Calculated properties

crystal, symmetry, functional, remark, ΔE_f [eV per atom]
HfZrSnTe6, P3m1, hybrid DFT (HSE06), doubtful: it includes the strain energy of another functional's geometry, -0.72
TaNb, Fd-3m, RPA@r2SCAN, -, -0.01
Si2GeGa, Cm, LAK, -, 0.35
NaAgCd4Ga2Se8, Pm, BLYP, doubtful: it includes the strain energy of another functional's geometry, -0.66
ZnNbPt2, P4/mmm, r2SCAN-L, -, -0.64
HfTaB4, Pmmm, SevenNet-l3i5 (machine-learned potential), -, -0.86
CrCo3, Pm-3m, RPA@PBEsol, doubtful: it includes the strain energy of another functional's geometry, 0.15
Ti2Ga3N5, Imm2, DFT (r2SCAN), -, -0.91
Ge5STe4, R-3m, MACE-MPA-0 (machine-learned potential), -, -0.10
HfNbMo2N4, P3m1, RPA@r2SCAN, -, -0.77
CaPdAuGa2, I-4m2, DFT (r2SCAN), -, -0.66
Mo3S5Se, P3m1, rVV10, -, -0.90
HfFeIrIn, F-43m, RPA@r2SCAN, -, -0.45
La2Rh, Fm-3m, RPA@PBEsol, doubtful: it includes the strain energy of another functional's geometry, -0.33
SiGeSe4O12, P-1, optPBE-vdW, -, -1.31
Li3Au3H4F2, Cm, SevenNet-l3i5+D3(BJ) (machine-learned potential), -, -0.74
AlGeO3, P-31m, MS-PBEl, -, -2.25
ZrTa3Si2Ge2Te4, Fmm2, SOGGA11, doubtful: it includes the strain energy of another functional's geometry, -0.53
Ba8Si3GeO16, Pm, DFT (LDA), doubtful: it includes the strain energy of another functional's geometry, -3.23
Ba3Zn3AsP2H3, R3, MACE-MPA-0 (machine-learned potential), -, -0.72
Hf6Ag5Au, Cmm2, r2SCAN+rVV10, -, -0.20
BeZn3Te3S, Cm, WC, -, -0.49
CaMgS2, Cmcm, TM, -, -1.81
VPdNi, P-6m2, DFT (PBEsol), -, -0.15